monoclinic TaNbSi2P2 in Pm, same cell size and shape as TaNbAs2P2 by HISS (remark: doubtful: a control may not isolate what it is meant to, or may not be quite as described) => N(E) within ~0.4 eV of EF 0.335 states/eV per atom
trigonal HfZrSe2Te2 in P-3m1, (0001) biaxial strain, ε = -0.5% by rev-vdW-DF2 => N(E) within ~0.4 eV of EF 0.280 states/eV per atom, strain energy Es 0.511 meV atom⁻¹, mean in-plane stress (negative in compression) -0.543 GPa
trigonal Li2MgNi3H9 in P-3m1, (0001)-plane biaxial strain: +3%, cell clamped out of plane by r2SCAN => N(E) within ~0.4 eV of EF 0.142 states/eV per atom, mean in-plane stress (negative in compression) 6.632 GPa
orthorhombic Ni2AlIn in Pmma, applied [010]–[100] shear of +1.2% by PBEsol => N(E) within ~0.4 eV of EF 0.471 states/eV per atom, strain energy Es 0.344 meV atom⁻¹, shear stress component 0.614 GPa
TiZr2Ru4Ge2Si2 in Immm by r²SCAN+D3(BJ) => N(E) within ~0.4 eV of EF 0.600 states/eV per atom
tetragonal UNi2Ge2 in I4/mmm, (100) biaxial strain, ε = +2% by LDA => N(E) within ~0.4 eV of EF 1.744 states/eV per atom, max. atomic spin moment ms 1.744 μB
hexagonal PuRu2 in P6_3/mmc by PBEsol => N(E) within ~0.4 eV of EF 2.234 states/eV per atom, DOS spin polarization near EF 56.86 %, max. atomic spin moment ms 4.725 μB
orthorhombic Co6HfTaTiSi6 in Fmm2, under 10 GPa pressure by HSE06 => N(E) within ~0.4 eV of EF 0.297 states/eV per atom
tetragonal Nb3W4Mo in I4/mmm, I4/mmm atomic arrangement with 50% mixed pairs by SCAN+rVV10 => N(E) within ~0.4 eV of EF 0.507 states/eV per atom
Nb2MoWS6Se2 in P1 by r²SCAN+D3(BJ) => N(E) within ~0.4 eV of EF 0.416 states/eV per atom
orthorhombic Ta2Ni5Pd5 in Pmmm, uniaxial ε_[010] = -3%, ε⊥ = 0 by optB88-vdW => N(E) within ~0.4 eV of EF 0.742 states/eV per atom
trigonal CGe13Si2 in P3m1, (0001) biaxial strain, ε = -1% by rMS-RPBEl => N(E) within ~0.4 eV of EF 0.060 states/eV per atom
tetragonal CrCu2 in I4/mmm by WC => N(E) within ~0.4 eV of EF 0.671 states/eV per atom, max. atomic spin moment ms 2.950 μB
trigonal Nb2Sn3S3Se7 in P3m1 by HSE06 => N(E) within ~0.4 eV of EF 0.227 states/eV per atom
monoclinic V3ZrS3Se5 in Cm by rev-vdW-DF2 => N(E) within ~0.4 eV of EF 0.682 states/eV per atom, DOS spin polarization near EF 36.10 %, max. atomic spin moment ms 1.018 μB
CoPb2 in Fddd by vdW-DF2 => N(E) within ~0.4 eV of EF 0.909 states/eV per atom, DOS spin polarization near EF -1.53 %, max. atomic spin moment ms 0.056 μB
monoclinic La8Pd2Se2S3O in C2/m by optB88-vdW => N(E) within ~0.4 eV of EF 0.646 states/eV per atom
monoclinic Sc3PTe2 in C2/c by r2SCAN => N(E) within ~0.4 eV of EF 0.511 states/eV per atom
cubic Fe2AgS4 in Fd-3m by PBEsol+SOC (remark: not the ground state) => N(E) within ~0.4 eV of EF 0.977 states/eV per atom, max. atomic spin moment ms 1.313 μB, maximum absolute local orbital moment 0.085 μB
CuS in P21/c, on the lattice of AuS by PBEsol => N(E) within ~0.4 eV of EF 0.488 states/eV per atom
tetragonal Sc2Co9Ga in P4/mmm by HSE06 => N(E) within ~0.4 eV of EF 0.211 states/eV per atom, DOS spin polarization near EF 1.77 %, max. atomic spin moment ms 1.683 μB
orthorhombic Li3NpS4 in Pmmm by HSE06 => N(E) within ~0.4 eV of EF 0.243 states/eV per atom, DOS spin polarization near EF 91.77 %, max. atomic spin moment ms 2.574 μB
orthorhombic Ta3O8 in Pmma, uniaxial ε_[010] = +1.5%, ε⊥ = 0 by LDA => N(E) within ~0.4 eV of EF 0.409 states/eV per atom
triclinic Ba8Cd3Cu3Zn2 in P1 by PBEsol => N(E) within ~0.4 eV of EF 0.890 states/eV per atom
hexagonal HfZrCu2Ga2 in P-6m2 by r²SCAN+SOC => N(E) within ~0.4 eV of EF 0.622 states/eV per atom
Sr2ZrPdO6 in P4/mmm, P4/mmm order with 67% unlike pairs by mBEEF => N(E) within ~0.4 eV of EF 0.371 states/eV per atom
orthorhombic Pt10PbSi in Pmmm by HSE06 => N(E) within ~0.4 eV of EF 0.540 states/eV per atom
Ti2CoIrGe2 in Pmc21 by r2SCAN => N(E) within ~0.4 eV of EF 0.697 states/eV per atom, Hill shear modulus 85.62 GPa, Young's modulus (Voigt–Reuss–Hill average) 223.2 GPa, ν (Hill average) 0.304, longitudinal sound speed in the polycrystalline material 5.668 km s⁻¹, isotropic aggregate VS 3.010 km s⁻¹
Ni9ZnAs2 in P4/mmm by HSE06 => N(E) within ~0.4 eV of EF 0.501 states/eV per atom
hexagonal Pd5Cu3 in P6_3/mcm by r2SCAN => N(E) within ~0.4 eV of EF 1.044 states/eV per atom, ΔE (vs. P4/mmm phase) 120.8 meV atom⁻¹
tetragonal Ti8Ir3Ag in P4/mmm by LDA => N(E) within ~0.4 eV of EF 0.558 states/eV per atom
orthorhombic Co7Ni5 in Pmm2, ε_[001] = +1%, uniaxial by PBEsol => N(E) within ~0.4 eV of EF 1.143 states/eV per atom, DOS spin polarization near EF -62.55 %, max. atomic spin moment ms 1.698 μB, strain energy Es 0.671 meV atom⁻¹, uniaxial stress (+ tensile, − compressive) 1.966 GPa